formula, space group, method, remark, Fermi surface area (both spin channels included) [Å⁻²], ⟨vF⟩ [×10⁵ m/s], N(EF) [states/(eV atom)]
Pd2In, Pnma, TASK, not checked against measurements, 24.0, 8.01, 0.368